First-principles data

* orthorhombic perovskite ScVO3: r2SCAN+U principal component of the electric field gradient at the scandium site 5.25 ×10²¹ V/m², asymmetry parameter of the electric field gradient at Sc 0.93, absolute value of the nuclear quadrupole coupling constant of scandium 27.9 MHz, highest pure quadrupole resonance frequency of scandium 5.43 MHz, principal component of the electric field gradient at the vanadium site -5.64 ×10²¹ V/m², asymmetry parameter of the electric field gradient at V 0.33
* hexagonal TaMoIr6 intermetallic (P-6m2): DFT (r2SCAN) principal component of the electric field gradient at the tantalum site -7.14 ×10²¹ V/m², asymmetry parameter of the electric field gradient at Ta 0.00, absolute value of the nuclear quadrupole coupling constant of tantalum 547 MHz, highest pure quadrupole resonance frequency of tantalum 117 MHz, principal component of the electric field gradient at the molybdenum site -2.41 ×10²¹ V/m², asymmetry parameter of the electric field gradient at Mo 0.00
* tetragonal strontium zinc gallium silicide Sr2Zn4GaSi3 (P-4m2): DFT (r2SCAN) principal component of the electric field gradient at the strontium site 2.53 ×10²¹ V/m², asymmetry parameter of the electric field gradient at Sr 0.38, absolute value of the nuclear quadrupole coupling constant of strontium 18.7 MHz, highest pure quadrupole resonance frequency of strontium 3.08 MHz, principal component of the electric field gradient at the gallium site -10.2 ×10²¹ V/m², asymmetry parameter of the electric field gradient at Ga 0.00
* hexagonal Hf4AlC2Sb (P-6m2): DFT (r2SCAN) principal component of the electric field gradient at the antimony site -19.6 ×10²¹ V/m², asymmetry parameter of the electric field gradient at Sb 0.00, absolute value of the nuclear quadrupole coupling constant of antimony 257 MHz, highest pure quadrupole resonance frequency of antimony 77.1 MHz
* tetragonal silver plutonium selenide AgPuSe2 (P-42_1m): r2SCAN+rVV10 principal component of the electric field gradient at the silver site 5.21 ×10²¹ V/m², asymmetry parameter of the electric field gradient at Ag 0.01, principal component of the electric field gradient at the selenium site 11.5 ×10²¹ V/m², asymmetry parameter of the electric field gradient at Se 0.63
* triclinic C9H14GdN3O10 (P-1): r2SCAN+rVV10 principal component of the electric field gradient at the gadolinium site -5.44 ×10²¹ V/m², asymmetry parameter of the electric field gradient at Gd 0.47, absolute value of the nuclear quadrupole coupling constant of gadolinium 167 MHz, highest pure quadrupole resonance frequency of gadolinium 86.6 MHz
* monoclinic AgAu2Zn6 intermetallic (C2/m): DFT (r2SCAN) principal component of the electric field gradient at the silver site 7.90 ×10²¹ V/m², asymmetry parameter of the electric field gradient at Ag 0.56
* rhombohedral InNb4Te4Se4 (R3m): r2SCAN+rVV10 principal component of the electric field gradient at the indium site -3.29 ×10²¹ V/m², asymmetry parameter of the electric field gradient at In 0.00, absolute value of the nuclear quadrupole coupling constant of indium 61.3 MHz, highest pure quadrupole resonance frequency of indium 10.2 MHz
* tetragonal MgFePd4Ga2 intermetallic (P4/mmm): DFT (r2SCAN) principal component of the electric field gradient at the palladium site 2.07 ×10²¹ V/m², asymmetry parameter of the electric field gradient at Pd 0.37, absolute value of the nuclear quadrupole coupling constant of palladium 33.1 MHz, highest pure quadrupole resonance frequency of palladium 9.68 MHz
* monoclinic Yb(CH3ON)2(HCO2)3 (C2): DFT (r2SCAN) principal component of the electric field gradient at the nitrogen site -5.30 ×10²¹ V/m², asymmetry parameter of the electric field gradient at N 0.25, absolute value of the nuclear quadrupole coupling constant of nitrogen 2.62 MHz, highest pure quadrupole resonance frequency of nitrogen 2.13 MHz
* tetragonal Ti2CN (P4/mmm): DFT (r2SCAN) principal component of the electric field gradient at the carbon site -0.03 ×10²¹ V/m², principal component of the electric field gradient at the nitrogen site -0.16 ×10²¹ V/m², asymmetry parameter of the electric field gradient at N 0.00, absolute value of the nuclear quadrupole coupling constant of nitrogen 0.081 MHz, highest pure quadrupole resonance frequency of nitrogen 0.060 MHz
* hexagonal barium zinc germanide BaZnGe (P6_3/mmc): DFT (r2SCAN) principal component of the electric field gradient at the zinc site 10.6 ×10²¹ V/m², asymmetry parameter of the electric field gradient at Zn 0.00, absolute value of the nuclear quadrupole coupling constant of zinc 31.4 MHz, highest pure quadrupole resonance frequency of zinc 9.42 MHz, principal component of the electric field gradient at the germanium site -3.13 ×10²¹ V/m², asymmetry parameter of the electric field gradient at Ge 0.00
* trigonal KRuIO6 (P312): DFT (r2SCAN) principal component of the electric field gradient at the oxygen site 12.0 ×10²¹ V/m², asymmetry parameter of the electric field gradient at O 0.72, absolute value of the nuclear quadrupole coupling constant of oxygen 7.42 MHz, highest pure quadrupole resonance frequency of oxygen 2.06 MHz
* tetragonal lithium rhodium hydride Li2RhH4 (I4/mmm): DFT (r2SCAN) principal component of the electric field gradient at the lithium site 0.03 ×10²¹ V/m², principal component of the electric field gradient at the rhodium site -5.47 ×10²¹ V/m², asymmetry parameter of the electric field gradient at Rh 0.00
* triclinic Na2Ba2UO2S4 (P-1): DFT (r2SCAN) principal component of the electric field gradient at the sodium site 0.80 ×10²¹ V/m², asymmetry parameter of the electric field gradient at Na 0.94, absolute value of the nuclear quadrupole coupling constant of sodium 2.00 MHz, highest pure quadrupole resonance frequency of sodium 1.14 MHz, principal component of the electric field gradient at the barium site 7.63 ×10²¹ V/m², asymmetry parameter of the electric field gradient at Ba 0.48
* tetragonal magnesium iron arsenide MgFeAs (P4/nmm): DFT (r2SCAN) principal component of the electric field gradient at the arsenic site 1.67 ×10²¹ V/m², asymmetry parameter of the electric field gradient at As 0.00, absolute value of the nuclear quadrupole coupling constant of arsenic 12.6 MHz, highest pure quadrupole resonance frequency of arsenic 6.29 MHz
* monoclinic lithium manganese uranium sulfide Li3Mn2US6 (C2/m): DFT (r2SCAN) principal component of the electric field gradient at the manganese site 0.60 ×10²¹ V/m², asymmetry parameter of the electric field gradient at Mn 0.11, absolute value of the nuclear quadrupole coupling constant of manganese 4.75 MHz, highest pure quadrupole resonance frequency of manganese 1.42 MHz
* rhombohedral K2Cd(SeO3)2 (R-3m): DFT (r2SCAN) principal component of the electric field gradient at the selenium site -33.5 ×10²¹ V/m², asymmetry parameter of the electric field gradient at Se 0.00, principal component of the electric field gradient at the oxygen site 13.2 ×10²¹ V/m², asymmetry parameter of the electric field gradient at O 0.14, absolute value of the nuclear quadrupole coupling constant of oxygen 8.18 MHz, highest pure quadrupole resonance frequency of oxygen 2.44 MHz
* rhombohedral barium scandium tungsten oxide Ba2ScWO6 (R-3m): r2SCAN+U principal component of the electric field gradient at the barium site -2.78 ×10²¹ V/m², asymmetry parameter of the electric field gradient at Ba 0.01, absolute value of the nuclear quadrupole coupling constant of barium 15.9 MHz, highest pure quadrupole resonance frequency of barium 7.93 MHz, principal component of the electric field gradient at the scandium site -0.22 ×10²¹ V/m², asymmetry parameter of the electric field gradient at Sc 0.08
* La6RuAu2O (P21/c): DFT (r2SCAN) principal component of the electric field gradient at the ruthenium site -1.64 ×10²¹ V/m², asymmetry parameter of the electric field gradient at Ru 0.73, absolute value of the nuclear quadrupole coupling constant of ruthenium 18.2 MHz, highest pure quadrupole resonance frequency of ruthenium 5.03 MHz, principal component of the electric field gradient at the oxygen site 0.75 ×10²¹ V/m², asymmetry parameter of the electric field gradient at O 0.09
* orthorhombic Ti6C4Bi (Cmcm): DFT (r2SCAN) principal component of the electric field gradient at the bismuth site 29.2 ×10²¹ V/m², asymmetry parameter of the electric field gradient at Bi 0.35, absolute value of the nuclear quadrupole coupling constant of bismuth 298 MHz, highest pure quadrupole resonance frequency of bismuth 49.1 MHz
* tetragonal palladium gold antimonide Pd9Au2Sb (P4/mmm): DFT (r2SCAN) principal component of the electric field gradient at the antimony site -4.34 ×10²¹ V/m², asymmetry parameter of the electric field gradient at Sb 0.00, absolute value of the nuclear quadrupole coupling constant of antimony 57.0 MHz, highest pure quadrupole resonance frequency of antimony 17.1 MHz
* orthorhombic thulium zinc sulfide Tm2ZnS4 (Pnma): DFT (r2SCAN) principal component of the electric field gradient at the zinc site -1.48 ×10²¹ V/m², asymmetry parameter of the electric field gradient at Zn 0.78, absolute value of the nuclear quadrupole coupling constant of zinc 4.35 MHz, highest pure quadrupole resonance frequency of zinc 1.19 MHz
* BaSrMnCu2As2O2 (I4mm): DFT (r2SCAN) principal component of the electric field gradient at the copper site -1.07 ×10²¹ V/m², asymmetry parameter of the electric field gradient at Cu 0.95, absolute value of the nuclear quadrupole coupling constant of copper 5.70 MHz, highest pure quadrupole resonance frequency of copper 3.25 MHz, principal component of the electric field gradient at the oxygen site 7.06 ×10²¹ V/m², asymmetry parameter of the electric field gradient at O 0.54
* monoclinic C6H5F4NO3S (P2_1/c): r2SCAN+rVV10 principal component of the electric field gradient at the nitrogen site 11.7 ×10²¹ V/m², asymmetry parameter of the electric field gradient at N 0.42, absolute value of the nuclear quadrupole coupling constant of nitrogen 5.80 MHz, highest pure quadrupole resonance frequency of nitrogen 4.96 MHz, principal component of the electric field gradient at the sulfur site 2.53 ×10²¹ V/m², asymmetry parameter of the electric field gradient at S 0.26
* rhombohedral ordered Hf0.75Zr0.25S2 (R-3m): r2SCAN+rVV10 principal component of the electric field gradient at the hafnium site -1.57 ×10²¹ V/m², asymmetry parameter of the electric field gradient at Hf 0.09, absolute value of the nuclear quadrupole coupling constant of hafnium 128 MHz, highest pure quadrupole resonance frequency of hafnium 27.4 MHz, principal component of the electric field gradient at the zirconium site -0.26 ×10²¹ V/m², asymmetry parameter of the electric field gradient at Zr 0.00
* HfSn(PO4)2 (C2/m): DFT (r2SCAN) principal component of the electric field gradient at the hafnium site -18.8 ×10²¹ V/m², asymmetry parameter of the electric field gradient at Hf 0.25, absolute value of the nuclear quadrupole coupling constant of hafnium 1533 MHz, highest pure quadrupole resonance frequency of hafnium 327 MHz, principal component of the electric field gradient at the tin site -9.80 ×10²¹ V/m², asymmetry parameter of the electric field gradient at Sn 0.51
* monoclinic Co2Zn3Ga7 intermetallic (C2/c): DFT (r2SCAN) principal component of the electric field gradient at the cobalt site 0.79 ×10²¹ V/m², asymmetry parameter of the electric field gradient at Co 0.27, absolute value of the nuclear quadrupole coupling constant of cobalt 8.02 MHz, highest pure quadrupole resonance frequency of cobalt 1.70 MHz
* hexagonal BaAgBi intermetallic (P-6m2): r2SCAN+rVV10 principal component of the electric field gradient at the bismuth site -35.8 ×10²¹ V/m², asymmetry parameter of the electric field gradient at Bi 0.00, absolute value of the nuclear quadrupole coupling constant of bismuth 365 MHz, highest pure quadrupole resonance frequency of bismuth 60.9 MHz
* monoclinic Fr2SnPoS2 (C2/m): r2SCAN+rVV10 principal component of the electric field gradient at the tin site -14.7 ×10²¹ V/m², asymmetry parameter of the electric field gradient at Sn 0.83, principal component of the electric field gradient at the polonium site 160 ×10²¹ V/m², asymmetry parameter of the electric field gradient at Po 0.04
* rhombohedral cesium potassium lead chloride CsKPb2Cl6 (R3): r2SCAN+rVV10 principal component of the electric field gradient at the cesium site 4.97 ×10²¹ V/m², asymmetry parameter of the electric field gradient at Cs 0.00, absolute value of the nuclear quadrupole coupling constant of cesium 0.412 MHz, highest pure quadrupole resonance frequency of cesium 0.088 MHz, principal component of the electric field gradient at the potassium site 0.84 ×10²¹ V/m², asymmetry parameter of the electric field gradient at K 0.00
* tetragonal BaRhAsF (P4/nmm): DFT (r2SCAN) principal component of the electric field gradient at the barium site -5.55 ×10²¹ V/m², asymmetry parameter of the electric field gradient at Ba 0.00, absolute value of the nuclear quadrupole coupling constant of barium 31.7 MHz, highest pure quadrupole resonance frequency of barium 15.8 MHz, principal component of the electric field gradient at the rhodium site 0.20 ×10²¹ V/m², asymmetry parameter of the electric field gradient at Rh 0.00